Within r2SCAN+rVV10, the reaction HfCl4 → HfCl3* + Cl* on bare Ru(10-10) (0.92 nm² cell) (remark: r2SCAN+rVV10's magnetism here may be an artefact) is found to have a dTS(Hf–Cl) of the bond cleaved in the reaction of 3.27 Å, a lower bound on the imaginary frequency along the reaction coordinate at the transition state of 69 cm-1 and a ZPE contribution to the energy of the transition state measured from the separated reactants of 0.01 eV.